DFT results

Ga$_{2}$RhTi$_{3}$ (P4/mmm, #123); r2SCAN meta-GGA; bulk modulus: 142 GPa